formula & space group & system & functional & IP [eV] \\
\hline
PbGeSSe(100) surface & Pmn2$_{1}$ & slab thickness = 8.0 Å & revPBE & 4.43 \\